Simulation summary

* CsAlTe2 (C2/c, no. 15): r²SCAN+rVV10 total magnetic moment per atom 0.00 μB per atom
* SrHg3Ti4O12 (R3, no. 146): HSEsol total magnetic moment per atom 0.00 μB per atom
* MgZnNBr (Pna21): DFT-r2SCAN total magnetic moment per atom 0.00 μB per atom
* BeIrSbS2 (Pca2_1, no. 29): r²SCAN+rVV10 total magnetic moment per atom 0.00 μB per atom
* Ti2ReC3 (P63/mmc): DFT-r2SCAN total magnetic moment per atom 0.00 μB per atom
* KSmO2 (R-3m, no. 166): r²SCAN+rVV10 (remark: 4f moments left out) total magnetic moment per atom 0.00 μB per atom
* vanadium dioxide fluoride (Cc, no. 9): DFT-r2SCAN total magnetic moment per atom 0.00 μB per atom
* Sr2NbVO6 (I4/m, no. 87): r²SCAN+U total magnetic moment per atom 0.00 μB per atom
* PtSiP4 (P21/c): DFT-r2SCAN total magnetic moment per atom 0.00 μB per atom
* Bi7Te (Pnnm, no. 58): r²SCAN+rVV10 total magnetic moment per atom 0.00 μB per atom
* Tm8SiP6 (Fm-3m, no. 225): DFT-r2SCAN (remark: 4f moments left out) total magnetic moment per atom 0.00 μB per atom
* Nb2RuB2 (P4/mnc, no. 128): DFT-r2SCAN total magnetic moment per atom 0.00 μB per atom
* full-Heusler Rh2MnPb: DFT-r2SCAN total magnetic moment per atom 1.26 μB per atom [expt.: saturation moment per atom 1.03 μB (L2_1)]
* (NOF2)(BF4) (P1): r²SCAN+rVV10 total magnetic moment per atom 0.00 μB per atom
* ScTiN2 (C2/m, no. 12): DFT-r2SCAN total magnetic moment per atom 0.00 μB per atom
* CsZnP (Cmce, no. 64): r²SCAN+rVV10 total magnetic moment per atom 0.00 μB per atom